Computed values

1. amorphous Al₂O₃ film surface with an areal OH density of 7.2/nm², reaction [C6H5S]* + MoO2Cl2 → Cl* + [C6H5S]MoO2Cl at a full inhibitor layer of benzenethiol (bound by PhSH + OH* → C6H5S* + H2O; 2.7 per nm²), 1.11 nm² cell: r²SCAN+rVV10 (remark: not checked against measurements; from a constrained structure, not a true saddle; one patch of a glass that a learned potential made; the slab has a lower form) E_TS relative to the separated reactants -0.96 eV, activation barrier from the adsorbed state 0.25 eV
2. clean TiN(100) surface, reaction [Cl]* + Ru(EtCp)2 → EtCp* + [Cl]Ru(EtCp) (Ru(EtCp)2 = bis(ethylcyclopentadienyl)ruthenium) at a full inhibitor layer of chlorotrimethylsilane (bound by SiMe3Cl → SiC3H9* + Cl*; 2.2 per nm²), 1.78 nm² cell: r²SCAN+rVV10 (remark: not checked against measurements; from a constrained structure, not a true saddle; the reference layer relaxed to a lower form) E_TS relative to the separated reactants 2.63 eV, activation barrier from the adsorbed state 3.41 eV